* Ca3S2Se (space group P-6m2): PET-OMat-S (machine-learned potential) formation energy -2.04 eV/atom
* NbMoN2 (space group Pmm2): r²SCAN formation energy -0.88 eV/atom
* Pd3Al2 (space group I4/mmm): r²SCAN (remark: doubtful: it includes the strain energy of another functional's geometry) formation energy -0.85 eV/atom
* Bi4Ca8SO (space group Cmmm): GGA-PBEsol formation energy -1.41 eV/atom
* ordered NbW0.5Mo1.5S3Se3 (space group P-62m): DFT-LDA (remark: doubtful: it includes the strain energy of another functional's geometry) formation energy -1.03 eV/atom
* InAgRbCsCl6 (space group F-43m): PBE+D3 (remark: doubtful: it includes the strain energy of another functional's geometry) formation energy -1.65 eV/atom
* ordered InSe0.75S0.25 (space group C2/m), ultrathin sheet, 1 layer: PET-OMAD-S+D3(BJ) (machine-learned potential) formation energy -0.36 eV/atom
* Ta3Hf2C5 (space group R-3m): r²SCAN formation energy -0.95 eV/atom